At the PET-OMat-S (machine-learned potential) level, CsCl-type RhSm shows a bulk modulus B$_{0}$ of 98 GPa.
According to PET-OMAD-S (machine-learned potential), Sc10Sb3As5Se2 (Pm) has a bulk modulus B$_{0}$ of 80 GPa.
At the PET-OMat-S (machine-learned potential) level, CuAgSb (P4/nmm) shows a bulk modulus B$_{0}$ of 83 GPa.
At the MACE-MPA-0 (machine-learned potential) level, Ga$_{3}$PtLa (I4mm) shows a bulk modulus B$_{0}$ of 84 GPa.
At the SevenNet-l3i5 (machine-learned potential) level, Na$_{2}$CsF$_{3}$ (Immm) shows a bulk modulus B$_{0}$ of 29 GPa.
According to PBEsol, IrCo2Al (P4/mmm) has a bulk modulus B$_{0}$ of 245 GPa.
According to PBEsol, SnIn$_{2}$Ag$_{7}$ (Cm) has a bulk modulus B$_{0}$ of 97 GPa.
According to PET-OMat-S (machine-learned potential), In$_{2}$ZnSe$_{4}$ (P$\bar{4}$2m) has a bulk modulus B$_{0}$ of 34 GPa.
At the PET-OMat-S (machine-learned potential) level, MoTiSi (P$\bar{6}$2m) shows a bulk modulus B$_{0}$ of 184 GPa.
According to MACE-MPA-0 (machine-learned potential), In$_{2}$IrSr$_{2}$ (C2/m) has a bulk modulus B$_{0}$ of 38 GPa.
At the PBEsol level, W$_{3}$V$_{5}$ (Cmmm) shows a bulk modulus B$_{0}$ of 244 GPa.
According to PET-OMat-S (machine-learned potential), Ti2MoCo2IrSi3 (Pm) has a bulk modulus B$_{0}$ of 205 GPa.
At the PBEsol level, Bi$_{2}$Sr$_{3}$O (Cmcm) shows a bulk modulus B$_{0}$ of 37 GPa.
According to PET-OMAD-S (machine-learned potential), Sr$_{2}$NH (P$\bar{3}$m1) has a bulk modulus B$_{0}$ of 38 GPa.
At the SevenNet-0 (machine-learned potential) level, Sc3IrO (R-3c) shows a bulk modulus B$_{0}$ of 105 GPa.
At the PET-OMat-S (machine-learned potential) level, Cr$_{3}$CN (Cmcm) shows a bulk modulus B$_{0}$ of 300 GPa.